DFT results

Within rev-vdW-DF2//r2SCAN+rVV10, the etch step F(g) → F (on the site's own Ge), with the surface's Ge-Si and Ge-F parted, and Si-F formed (the first reaction of F• near the Ge-Si back bond of (*Si)GeF3; once the site has reacted with 2 F2) on Si0.5Ge0.5(100)-(2×1) with its dimer atoms each bearing one F (at a site where one Ge atom starts bonded to F at 1.70, F at 1.75, F at 1.75, F at 2.28, Si at 2.37 Å, 1.22 nm² cell) (remark: not checked against measurements; one random arrangement of the alloy) is found to have a reaction energy referenced to the separated reactants of -3.90 eV.